First-principles data

According to LAK, orthorhombic LiSr2Ge3 [No. 70] (r²SCAN geometry, a < b < c setting) (remark: its Fermi surface is small, so slight doping could change this greatly) has a ⟨vF⟩ of 2.29 ×10⁵ m/s.

According to ωB97M-V//r²SCAN+rVV10, SiMe3(NMe2) adsorbed on GaN(0001), with OH on three in four of the top Ga atoms and H2O on the rest (coverage 0.95 per nm², reacted: SiC5H16N (with H from the surface, unbound)) (remark: not checked against measurements; the slab has an unscreened polarization field; the surface is metastable, as it has a lower form; other products may be lower) has a reaction energy for chemisorption from the gas, with reaction at the surface (negative = exothermic) of -0.89 eV.

According to LDA, perovskite-phase SrTiO3 ((110) film clamped to the lattice of LaNiO3, space group Imma, pseudocubic axes a ≤ b) (remark: the same calculation in r2SCAN+rVV10 missed its lab check; functionals disagree on whether it's polar; r2SCAN+rVV10 missed a lab check of how strain shifts anatase's soft mode; omits the quantum motion that keeps real SrTiO3 non-polar) has a soft-mode frequency (E ∥ a) of 73 cm-1, a b-axis soft-mode frequency of 73 cm-1, a frequency of the c-polarised soft phonon of 166 cm-1, a fraction of the a-axis ionic permittivity due to the soft mode of 0.26, a relative weight of the soft mode in the phonon part of the permittivity (E ∥ b) of 0.76 and a soft-mode fraction of the ionic dielectric tensor component ε_ion,cc of 0.60.

According to optB88-vdW//r²SCAN+rVV10, the reaction O-H* + Ru(C6H6)(chd) → O-Ru(C6H6)(chd·H)* (Ru(C6H6)(chd) = (benzene)(1,3-cyclohexadiene)ruthenium) on Cu2O(100) with 5.6 bridging OH per nm² (a model of copper's native oxide) (1.43 nm² cell) (remark: not checked against measurements) has a reaction energy from the separated reactants to the adsorbed products of -0.27 eV.